DFT (r2SCAN) predicts that LiCaMgSiN3 (C2/m) has a 3p-projected electron count per Si site in the occupied bands of 1.1, a barycentre of the filled part of the Si 3p band referenced to the valence band edge Ev of -4.13 eV, a 2p-projected electron count per N site in the occupied bands of 4.8 and a barycentre of the filled part of the N 2p band referenced to the valence band edge Ev of -2.45 eV. r2SCAN+U+rVV10 gives SrFe2Cl8 (C2/c) a 3d-projected electron count per Fe site in the occupied bands of 5.8, a barycentre of the filled part of the Fe 3d band referenced to the valence band edge Ev of -5.16 eV, a 3p-projected electron count per Cl site in the occupied bands of 5.6 and a barycentre of the filled part of the Cl 3p band referenced to the valence band edge Ev of -1.46 eV. r2SCAN+U gives V4O5F7 (P1) a 3d-projected electron count per V site in the occupied bands of 2.8, a barycentre of the filled part of the V 3d band referenced to the valence band edge Ev of -3.90 eV, a 2p-projected electron count per O site in the occupied bands of 4.6, a barycentre of the filled part of the O 2p band referenced to the valence band edge Ev of -3.70 eV, a 2p-projected electron count per F site in the occupied bands of 5.6 and a barycentre of the filled part of the F 2p band referenced to the valence band edge Ev of -4.49 eV. DFT (r2SCAN) gives ZnPbP14 (Pnma) a 3p-projected electron count per P site in the occupied bands of 3.4 and a barycentre of the filled part of the P 3p band referenced to the valence band edge Ev of -3.92 eV. DFT (r2SCAN) gives V5WRu4 (P4/mmm) a 3d-projected electron count per V site in the occupied bands of 3.8, a centroid of the occupied V 3d PDOS (EF = 0) of -2.61 eV, a 5d-projected electron count per W site in the occupied bands of 5.1, a centroid of the occupied W 5d PDOS (EF = 0) of -2.77 eV, a 4d-projected electron count per Ru site in the occupied bands of 7.3 and a centroid of the occupied Ru 4d PDOS (EF = 0) of -3.52 eV. DFT (r2SCAN) gives Sr2Ni3PdSn4 (P-4m2) a 3d-projected electron count per Ni site in the occupied bands of 9.0, a centroid of the occupied Ni 3d PDOS (EF = 0) of -1.63 eV, a 4d-projected electron count per Pd site in the occupied bands of 9.4, a centroid of the occupied Pd 4d PDOS (EF = 0) of -3.37 eV, a 5s-projected electron count per Sn site in the occupied bands of 1.5 and a centroid of the occupied Sn 5s PDOS (EF = 0) of -7.55 eV. DFT (r2SCAN) predicts that Mg3InGa3 (C2/m) has a 4p-projected electron count per Ga site in the occupied bands of 2.7 and a centroid of the occupied Ga 4p PDOS (EF = 0) of -2.82 eV. r2SCAN+rVV10 predicts that CsAuTe (Pmma) has a 5p-projected electron count per Cs site in the occupied bands of 6.0, a barycentre of the filled part of the Cs 5p band referenced to the valence band edge Ev of -8.78 eV, a 5d-projected electron count per Au site in the occupied bands of 9.8, a barycentre of the filled part of the Au 5d band referenced to the valence band edge Ev of -3.65 eV, a 5s-projected electron count per Te site in the occupied bands of 1.8 and a barycentre of the filled part of the Te 5s band referenced to the valence band edge Ev of -10.78 eV. DFT (r2SCAN) gives KBe2AsH2 (Cmcm) a 1s-projected electron count per H site in the occupied bands of 1.0 and a barycentre of the filled part of the H 1s band referenced to the valence band edge Ev of -4.99 eV. DFT (r2SCAN) predicts that Mg2TiRh3 (Cmmm) has a 3d-projected electron count per Ti site in the occupied bands of 2.7, a centroid of the occupied Ti 3d PDOS (EF = 0) of -2.61 eV, a 4d-projected electron count per Rh site in the occupied bands of 8.6 and a centroid of the occupied Rh 4d PDOS (EF = 0) of -2.48 eV. r2SCAN+rVV10 gives Li2PbThSe4 (P2/m) a 6s-projected electron count per Pb site in the occupied bands of 2.0, a barycentre of the filled part of the Pb 6s band referenced to the valence band edge Ev of -6.83 eV, a 6p-projected electron count per Pb site in the occupied bands of 1.6, a 6d-projected electron count per Th site in the occupied bands of 2.3, a 5f-projected electron count per Th site in the occupied bands of 0.6 and a barycentre of the filled part of the Th 5f band referenced to the valence band edge Ev of -1.67 eV. DFT (r2SCAN) predicts that Ti3Ni2Rh (P2/m) has a 3d-projected electron count per Ti site in the occupied bands of 2.9, a centroid of the occupied Ti 3d PDOS (EF = 0) of -2.35 eV, a 3d-projected electron count per Ni site in the occupied bands of 8.8, a centroid of the occupied Ni 3d PDOS (EF = 0) of -2.51 eV, a 4d-projected electron count per Rh site in the occupied bands of 8.3 and a centroid of the occupied Rh 4d PDOS (EF = 0) of -3.57 eV. DFT (r2SCAN) gives Sr3In2 (C2/c) a 5s-projected electron count per In site in the occupied bands of 1.5, a centroid of the occupied In 5s PDOS (EF = 0) of -5.11 eV, a 5p-projected electron count per In site in the occupied bands of 3.2 and a centroid of the occupied In 5p PDOS (EF = 0) of -1.09 eV. DFT (r2SCAN) predicts that DyRu2Ge2 (I4/mmm) has a 5d-projected electron count per Dy site in the occupied bands of 1.9, a centroid of the occupied Dy 5d PDOS (EF = 0) of -2.68 eV, a 4d-projected electron count per Ru site in the occupied bands of 7.5, a centroid of the occupied Ru 4d PDOS (EF = 0) of -2.25 eV, a 4s-projected electron count per Ge site in the occupied bands of 1.3 and a centroid of the occupied Ge 4s PDOS (EF = 0) of -9.35 eV. DFT (r2SCAN) gives La2IrAgIn (P21/m) a 4d-projected electron count per Ag site in the occupied bands of 9.7, a centroid of the occupied Ag 4d PDOS (EF = 0) of -5.08 eV, a 5s-projected electron count per In site in the occupied bands of 1.2, a centroid of the occupied In 5s PDOS (EF = 0) of -5.70 eV, a 5p-projected electron count per In site in the occupied bands of 2.2 and a centroid of the occupied In 5p PDOS (EF = 0) of -2.50 eV. DFT (r2SCAN) gives Ba3SrMg4F16 (Cm) a 5p-projected electron count per Ba site in the occupied bands of 5.9, a barycentre of the filled part of the Ba 5p band referenced to the valence band edge Ev of -8.27 eV, a 2p-projected electron count per F site in the occupied bands of 5.8 and a barycentre of the filled part of the F 2p band referenced to the valence band edge Ev of -1.17 eV. r2SCAN+rVV10 gives WAs2O8 (C2/m) a 5d-projected electron count per W site in the occupied bands of 3.1, a barycentre of the filled part of the W 5d band referenced to the valence band edge Ev of -4.28 eV, a 4s-projected electron count per As site in the occupied bands of 0.5, a barycentre of the filled part of the As 4s band referenced to the valence band edge Ev of -9.17 eV, a 4p-projected electron count per As site in the occupied bands of 1.2 and a barycentre of the filled part of the As 4p band referenced to the valence band edge Ev of -5.11 eV. DFT (r2SCAN) predicts that Nd3Ru2Ge2 (Pbcm) has a 5d-projected electron count per Nd site in the occupied bands of 2.1, a centroid of the occupied Nd 5d PDOS (EF = 0) of -2.12 eV, a 4d-projected electron count per Ru site in the occupied bands of 7.5, a centroid of the occupied Ru 4d PDOS (EF = 0) of -1.92 eV, a 4s-projected electron count per Ge site in the occupied bands of 1.3 and a centroid of the occupied Ge 4s PDOS (EF = 0) of -8.68 eV. r2SCAN+U gives yavapaiite-type BaMo(PO4)2 a 5p-projected electron count per Ba site in the occupied bands of 6.0, a barycentre of the filled part of the Ba 5p band referenced to the valence band edge Ev of -11.31 eV, a 4d-projected electron count per Mo site in the occupied bands of 3.7, a barycentre of the filled part of the Mo 4d band referenced to the valence band edge Ev of -3.89 eV, a 3p-projected electron count per P site in the occupied bands of 1.0 and a barycentre of the filled part of the P 3p band referenced to the valence band edge Ev of -6.10 eV. DFT (r2SCAN) gives KBeAsO4 (I-4) a 2p-projected electron count per O site in the occupied bands of 5.0 and a barycentre of the filled part of the O 2p band referenced to the valence band edge Ev of -1.96 eV. r2SCAN+U gives NaVO(PO4) (sodium vanadyl phosphate) (P21/c) a 3d-projected electron count per V site in the occupied bands of 2.9, a barycentre of the filled part of the V 3d band referenced to the valence band edge Ev of -3.45 eV, a 3p-projected electron count per P site in the occupied bands of 1.0, a barycentre of the filled part of the P 3p band referenced to the valence band edge Ev of -6.25 eV, a 2p-projected electron count per O site in the occupied bands of 5.0 and a barycentre of the filled part of the O 2p band referenced to the valence band edge Ev of -3.86 eV. r2SCAN+rVV10 predicts that Rb2TlAlSb2 (Ibam) has a 5s-projected electron count per Sb site in the occupied bands of 1.6, a barycentre of the filled part of the Sb 5s band referenced to the valence band edge Ev of -8.93 eV, a 5p-projected electron count per Sb site in the occupied bands of 3.9 and a barycentre of the filled part of the Sb 5p band referenced to the valence band edge Ev of -2.19 eV. DFT (r2SCAN) predicts that La8MgZn2 (C2/m) has a 5d-projected electron count per La site in the occupied bands of 2.4, a centroid of the occupied La 5d PDOS (EF = 0) of -1.03 eV, a 4f-projected electron count per La site in the occupied bands of 0.1, a centroid of the occupied La 4f PDOS (EF = 0) of -0.68 eV, a 3d-projected electron count per Zn site in the occupied bands of 9.9 and a centroid of the occupied Zn 3d PDOS (EF = 0) of -7.14 eV. DFT (r2SCAN) gives Ni5P2 (Ibam) a 3d-projected electron count per Ni site in the occupied bands of 8.9, a centroid of the occupied Ni 3d PDOS (EF = 0) of -2.34 eV, a 3p-projected electron count per P site in the occupied bands of 3.8 and a centroid of the occupied P 3p PDOS (EF = 0) of -6.06 eV. DFT (r2SCAN) predicts that Rh3GeBi2 (Cmc21) has a 6s-projected electron count per Bi site in the occupied bands of 1.7, a centroid of the occupied Bi 6s PDOS (EF = 0) of -11.33 eV, a 6p-projected electron count per Bi site in the occupied bands of 3.0 and a centroid of the occupied Bi 6p PDOS (EF = 0) of -3.58 eV. DFT (r2SCAN) predicts that V6AlP (Pm-3) has a 3d-projected electron count per V site in the occupied bands of 4.0, a centroid of the occupied V 3d PDOS (EF = 0) of -1.49 eV, a 3p-projected electron count per Al site in the occupied bands of 2.6, a centroid of the occupied Al 3p PDOS (EF = 0) of -2.57 eV, a 3p-projected electron count per P site in the occupied bands of 3.8 and a centroid of the occupied P 3p PDOS (EF = 0) of -4.77 eV. DFT (r2SCAN) gives LaMgPt2Zn2 (P-3m1) a 5d-projected electron count per La site in the occupied bands of 2.2, a centroid of the occupied La 5d PDOS (EF = 0) of -2.63 eV, a 4f-projected electron count per La site in the occupied bands of 0.2, a centroid of the occupied La 4f PDOS (EF = 0) of -1.92 eV, a 5d-projected electron count per Pt site in the occupied bands of 9.3 and a centroid of the occupied Pt 5d PDOS (EF = 0) of -3.35 eV. DFT (r2SCAN) predicts that Ni12IrGe3 (P4/mmm) has a 4p-projected electron count per Ge site in the occupied bands of 3.1 and a centroid of the occupied Ge 4p PDOS (EF = 0) of -4.99 eV. DFT (r2SCAN) gives Sr2NiSi2 (C2/m) a 3d-projected electron count per Ni site in the occupied bands of 8.9, a centroid of the occupied Ni 3d PDOS (EF = 0) of -1.95 eV, a 3p-projected electron count per Si site in the occupied bands of 3.5 and a centroid of the occupied Si 3p PDOS (EF = 0) of -2.28 eV. r2SCAN+rVV10 predicts that La10Ga5Br4 (I4/mcm) has a 5d-projected electron count per La site in the occupied bands of 2.1, a centroid of the occupied La 5d PDOS (EF = 0) of -1.81 eV, a 4f-projected electron count per La site in the occupied bands of 0.1, a centroid of the occupied La 4f PDOS (EF = 0) of -1.39 eV, a 4s-projected electron count per Ga site in the occupied bands of 1.1 and a centroid of the occupied Ga 4s PDOS (EF = 0) of -5.75 eV. DFT (r2SCAN) gives AgPt2Te3 (P-3m1) a 5p-projected electron count per Te site in the occupied bands of 4.2 and a centroid of the occupied Te 5p PDOS (EF = 0) of -3.14 eV. r2SCAN+rVV10 predicts that Cs3Sb2I6Cl3 (P-3m1) has a 5p-projected electron count per Cs site in the occupied bands of 6.0, a barycentre of the filled part of the Cs 5p band referenced to the valence band edge Ev of -7.84 eV, a 5s-projected electron count per Sb site in the occupied bands of 1.9, a barycentre of the filled part of the Sb 5s band referenced to the valence band edge Ev of -8.18 eV, a 5p-projected electron count per Sb site in the occupied bands of 2.3 and a 5p-projected electron count per I site in the occupied bands of 5.4.